Calculated properties

orthorhombic CuHf₃N (Cmcm), (130) face; r²SCAN; γ_surf 2.00 J/m^2
NiPt3O6 (Cmmm), (021) surface; r2SCAN+U+rVV10; IP 6.12 eV